Simulation summary

InZr$_{4}$ (Imma) by r2SCAN => cell volume per atom 22.5 Å³ per atom
cobalt(II) sulfide (P4/nmm) by r2SCAN+rVV10 => maximum local spin magnetic moment μ$_{spin}$ within a sphere 0.53 Bohr magnetons
Fe$_{2}$C$_{2}$N$_{3}$H$_{3}$F$_{5}$ (C2/c) by r2SCAN => number of electrons in occupied 3d states per Fe atom 5.9, centroid of the occupied Fe 3d PDOS (E$_{F}$ = 0) -4.75 eV, number of electrons in occupied 2p states per C atom 2.2, centroid of the occupied C 2p PDOS (E$_{F}$ = 0) -7.11 eV, number of electrons in occupied 2p states per N atom 3.0, centroid of the occupied N 2p PDOS (E$_{F}$ = 0) -6.20 eV
Pt$_{2}$Mg$_{5}$Sr (Immm) by r2SCAN => imaginary part of the interband dielectric function at 3 eV 4.9, imaginary part of the interband dielectric function at 5 eV 2.7
Mo$_{5}$Nb$_{7}$ (Cmmm) by r2SCAN => reflectance at a wavelength of 450 nm 60 %, reflectance at a wavelength of 550 nm 60 %, reflectance at a wavelength of 633 nm 60 %, reflectance at a wavelength of 650 nm 61 %
Al$_{3}$Pd$_{2}$La (P6/mmm) by r2SCAN => avg. Bader charge (La) 1.49 e, avg. Bader charge (Pd) -1.98 e, avg. Bader charge (Al) 0.82 e
PdRuMg$_{4}$La$_{2}$ (Amm2) by r2SCAN => cell volume per atom 23.6 Å³ per atom
HgZnF6 (P-1) by r2SCAN => shortest Zn–F bond length 1.83 Å, shortest Hg–F bond length 1.99 Å
potassium aluminum tungstate (P-3m1) by HSE06 => calculated band-gap energy 6.30 eV
SnZnSbAs (R3m) by r2SCAN+rVV10 => bulk modulus K 52 GPa
CuMnZrSi$_{2}$ (I-4m2) by r2SCAN => number of electrons in occupied 4d states per Zr atom 3.2, centroid of the occupied Zr 4d PDOS (E$_{F}$ = 0) -2.55 eV, number of electrons in occupied 3d states per Mn atom 5.9, centroid of the occupied Mn 3d PDOS (E$_{F}$ = 0) -2.53 eV, number of electrons in occupied 3d states per Cu atom 9.7, centroid of the occupied Cu 3d PDOS (E$_{F}$ = 0) -4.02 eV
Ni$_{3}$Mg$_{2}$Ge$_{2}$ (R3m) by r2SCAN => reflectance at a wavelength of 450 nm 32 %, reflectance at a wavelength of 550 nm 43 %, reflectance at a wavelength of 633 nm 51 %, reflectance at a wavelength of 650 nm 52 %
IrRh$_{2}$ (P-3m1) by r2SCAN => D(E$_{F}$) with spin-orbit interaction 1.06 per eV per atom, cohesive energy with SOC 5.66 eV per atom
dinickel boride (Fm-3m) by r2SCAN => number of electrons in occupied 3d states per Ni atom 8.8, centroid of the occupied Ni 3d PDOS (E$_{F}$ = 0) -2.30 eV, number of electrons in occupied 2p states per B atom 2.7, centroid of the occupied B 2p PDOS (E$_{F}$ = 0) -4.50 eV
RuNi$_{2}$LaB (P4/mmm) by r2SCAN => real part of the relative permittivity at 633 nm 13, imaginary permittivity ε″ at 633 nm 24
Ca2Ir2Al (C2/c) by r2SCAN => bulk modulus K 93 GPa